Computed values

Compound, Symmetry, Method, Density [g/cm³], Energy above competing phases [meV/atom], Cohesive energy [eV/atom]
ZnTa2O6, #146, r²SCAN, 7.97, 44, 6.57